Calculated properties

* Ti2TaNbC4 in P4mm, (110) surface, 11.0 Å film: r²SCAN work function Φ 3.7 eV
* MoN in P3m1, Co_Mo, 1 out of 18: MACE-MPA-0 (machine-learned potential) substitution energy E_sub 1.0 eV
* Co12TiTa3 in Immm: PET-OMat-S (machine-learned potential) polycrystalline transverse sound velocity 2.954 km s⁻¹, Debye temperature (elastic) 427.8 K
* tetragonal perovskite TiBaO3, Mg_Ti, 12.5% Mg doping: r²SCAN unit-cell edge length a 4.005 Å, unit cell dimension c 4.073 Å, doped-site bond distance d_avg, averaged over the 6 nearest neighbours 2.112 Å, relative change in mean atomic volume 0.919 %
* MnKF4 in P21/c, (010) surface plane, 7.7 Å thick film: HSE net magnetization 0.7 μB per atom
* MgHgS2 in R-3m, (11-20) surface, 7.9 Å film: HSE calculated E_g 3.2 eV
* In2Au2Co in P3m1, Ga_Au (11-fold site), 1 out of 12: HSEsol (remark: doubtful) spin polarization around the Fermi energy -22.59 %, M_tot per cell 11.05 μ_B
* Na2SVO4F3 in P-1: r²SCAN+rVV10 calculated maximum bandgap in the neighbourhood of the Fermi energy 1.595 eV, calculated occupied-unoccupied gap 0.939 eV
* chalcopyrite GaAgS2, Ta_Ga, 1 out of 10: PET-MAD-S 1.6 (machine-learned potential) substitution energy E_sub 0.9 eV
* Al4Ga3Ba2Ge in P-4m2, Bi_Ge, 1 out of 4: HSE average DOS within approximately ±0.4 eV of the Fermi level 0.215 states/eV per atom
* Hg2Cd3MgS6 in Cm, Ga_Hg (site 1 of 2), 1 out of 6: vdW-DF3-opt2 (remark: doubtful: it includes the strain energy of another functional's geometry) substitution energy E_sub -0.6 eV
* InCr2Te4 in I41/amd, Ni_Cr, 1 out of 8: GGA-PBEsol (remark: doubtful) average DOS within approximately ±0.4 eV of the Fermi level 0.353 states/eV per atom, spin polarization around the Fermi energy 21.48 %, M_tot per cell 20.77 μ_B, largest atomic spin magnetic moment 3.178 μ_B
* RbSb2Se4 in P-1, (110) surface plane, 10.6 Å thick film: HSE EA 2.9 eV
* cubic Laves phase Co2Ti: TM average DOS within approximately ±0.4 eV of the Fermi level 1.391 states/eV per atom
* HfSe3 in P21/m, Te_Se (site 2 of 3), 1 out of 24: PET-OMat-S+D3(BJ) (machine-learned potential) substitution energy E_sub 0.4 eV
* ordered CaIn2.5Ga0.5 in I4/mmm, Sn_In (next to 4 Ca, 2 Ga and 6 In), 1 out of 20: MVS average DOS within approximately ±0.4 eV of the Fermi level 0.421 states/eV per atom
* GaVO4 in C2/m, (001) surface, 12.4 Å film: r²SCAN EA 4.8 eV
* Tl3Ca in Pm-3m, (111) surface plane, 16.5 Å thick film: r²SCAN+SOC (remark: doubtful) average DOS within approximately ±0.2 eV of the Fermi level 0.500 states/eV per atom
* PtSnVSe6 in Cm, sheet, N = 2 layers: HSEsol (remark: doubtful: the run may have ended in a false, metastable or unconverged electronic or spin state) calculated E_g 0.0 eV
* Ru6Nb2TaTi3 in P-3m1: r²SCAN average DOS within approximately ±0.4 eV of the Fermi level 1.067 states/eV per atom
* Rh2KP2 in I4/mmm, (100) surface plane, 3.9 Å thick film: HSE (remark: doubtful: it includes the strain energy of another functional's geometry) surface energy σ 1.1 J m⁻²
* L10 CoPt in P4/mmm, Ir substituting for Pt, 12.5% Ir: r²SCAN average DOS within approximately ±0.4 eV of the Fermi level 0.847 states/eV per atom, spin polarization around the Fermi energy -60.45 %, M_tot per cell 19.85 μ_B, largest atomic spin magnetic moment 2.150 μ_B
* Sc5PSe4 in I4/m: r²SCAN V/N 20 Å³/atom
* Cu4Ti3Ge2 in P-62m, (10-10) surface plane, 5.3 Å thick film: GGA-PBEsol work function Φ 3.8 eV